Computed values

At the r2SCAN meta-GGA level, an O vacancy (charge +1; the missing O was bonded to 2 Ga and 1 Zn; nearest metals Ga at 1.7 Å, Ga at 1.8 Å, Zn at 2.0 Å, In at 3.7 Å and Zn at 3.8 Å) in a-InGaZnO4 (remark: not checked against measurements; a learned potential made the glass; this form is never the stable one in HSE06) shows an rms EPR linewidth ΔB_rms (whole pattern, In, Ga and H hyperfine structure) of 60.6 mT, an overall ESR hyperfine broadening from In, Ga and H nuclei (standard deviation σ, single dominant nucleus excluded) of 42.3 mT and a spin-density participation ratio normalised to a cell of about 170 atoms of 0.052. At the r2SCAN meta-GGA level, an O vacancy (charge +1; the missing O was bonded to 1 In, 1 Ga and 1 Zn; nearest metals Ga at 2.0 Å, Zn at 2.2 Å, In at 2.3 Å, In at 2.9 Å and Zn at 3.2 Å) in amorphous In-Ga-Zn oxide (In:Ga:Zn = 2:1:3) (remark: not checked against measurements; a learned potential made the glass; this form is never the stable one in HSE06) shows an rms EPR linewidth ΔB_rms (whole pattern, In, Ga and H hyperfine structure) of 67.0 mT, an overall ESR hyperfine broadening from In, Ga and H nuclei (standard deviation σ, single dominant nucleus excluded) of 24.1 mT and a spin-density participation ratio normalised to a cell of about 160 atoms of 0.050. According to r2SCAN meta-GGA, an O vacancy (charge +1; the missing O was bonded to 3 Ga; nearest metals Ga at 1.7 Å, Ga at 2.5 Å, Ga at 2.6 Å, Ga at 3.6 Å and Ga at 3.6 Å) in a-Ga2O3 (remark: not checked against measurements; a learned potential made the glass; this form is never the stable one in HSE06) has an rms EPR linewidth ΔB_rms (whole pattern, In, Ga and H hyperfine structure) of 175.1 mT, an overall ESR hyperfine broadening from In, Ga and H nuclei (standard deviation σ, single dominant nucleus excluded) of 4.9 mT and a spin-density participation ratio normalised to a cell of about 180 atoms of 0.017. According to HSE06 on r²SCAN geometries, an O vacancy (charge +1; the missing O was bonded to 1 In, 2 Ga and 1 Zn; nearest metals Ga at 1.8 Å, In at 2.3 Å, Zn at 2.7 Å, Ga at 2.8 Å and Zn at 3.2 Å) in amorphous oxide with a metal composition of In:Ga:Zn = 1:4:1 (remark: not checked against measurements; a learned potential made the glass; this form is never the stable one in HSE06) has an rms EPR linewidth ΔB_rms (whole pattern, In, Ga and H hyperfine structure) of 132.5 mT, an overall ESR hyperfine broadening from In, Ga and H nuclei (standard deviation σ, single dominant nucleus excluded) of 74.1 mT and a spin-density participation ratio normalised to a cell of about 170 atoms of 0.037. According to LAK on r²SCAN geometries, an O vacancy (charge +1; the missing O was bonded to 1 In, 1 Ga and 2 Zn; nearest metals Zn at 1.8 Å, In at 2.0 Å, Zn at 2.3 Å, Ga at 2.5 Å and Zn at 3.2 Å) in amorphous oxide with a metal composition of In:Ga:Zn = 1:1:2 (remark: not checked against measurements; a learned potential made the glass; it may ionize in a larger cell; this form is never the stable one in HSE06) has an rms EPR linewidth ΔB_rms (whole pattern, In, Ga and H hyperfine structure) of 240.9 mT, an overall ESR hyperfine broadening from In, Ga and H nuclei (standard deviation σ, single dominant nucleus excluded) of 15.9 mT and a spin-density participation ratio normalised to a cell of about 160 atoms of 0.070. According to HSE06 on r²SCAN geometries, an O vacancy holding one H (charge 0; as H on metal; the missing O was bonded to 2 Ga and 1 Zn; nearest metals Ga at 1.6 Å, Zn at 2.1 Å, Ga at 2.3 Å, Ga at 3.1 Å and Zn at 3.1 Å) in amorphous oxide with a metal composition of In:Ga:Zn = 1:2:1 (remark: not checked against measurements; a learned potential made the glass; this form is never the stable one in HSE06) has an rms EPR linewidth ΔB_rms (whole pattern, In, Ga and H hyperfine structure) of 59.9 mT, an overall ESR hyperfine broadening from In, Ga and H nuclei (standard deviation σ, single dominant nucleus excluded) of 4.1 mT and a spin-density participation ratio normalised to a cell of about 170 atoms of 0.037. At the r2SCAN meta-GGA level, an O vacancy holding one H (charge 0; as H on metal; the missing O was bonded to 1 In and 2 Ga; nearest metals Ga at 1.9 Å, In at 1.9 Å, Ga at 2.1 Å, Ga at 3.1 Å and Ga at 3.6 Å) in amorphous oxide with a metal composition of In:Ga:Zn = 2:3:1 (remark: not checked against measurements; a learned potential made the glass; this form is never the stable one in HSE06) shows an rms EPR linewidth ΔB_rms (whole pattern, In, Ga and H hyperfine structure) of 157.8 mT, an overall ESR hyperfine broadening from In, Ga and H nuclei (standard deviation σ, single dominant nucleus excluded) of 75.6 mT and a spin-density participation ratio normalised to a cell of about 170 atoms of 0.049.